{"compound": "NbW3Mo2", "space_group": "Amm2", "system": "uniaxial strain ε = +0.75% along [010]", "method": "WC", "calculated bandgap energy [eV]": 0.00}
{"compound": "TiW2NbCo8", "space_group": "P3m1", "method": "GGA-PBE", "calculated bandgap energy [eV]": 0.00}